First-principles data

| compound | system | functional | remark | segregation energy relative to the equivalent site in bulk NiSi (negative if bound), most stable site [eV] |
|---|---|---|---|---|
| Cu on the Ni site at the (101) twin boundary in MnP-type NiSi | 0.99 solutes per nm² of boundary | DFT-PBEsol | not checked against measurements; a lower structure may exist | -0.45 |